Computed values

DFT (r2SCAN) gives a Ga atom (bonded to 4 O; 3.87 Å from the defect) at an O vacancy (charge +2; the missing O was bonded to 1 In and 2 Ga; nearest metals In at 2.3 Å, Ga at 2.5 Å, Zn at 2.9 Å, Ga at 3.1 Å and Ga at 3.5 Å) in low-density a-InGaZnO₄ (ρ = 5.53 g/cm³) (remark: such values missed their lab check; a learned potential made the glass) a quadrupole coupling C_Q of ⁷¹Ga of 11.7 MHz and a field-gradient asymmetry η of 0.73.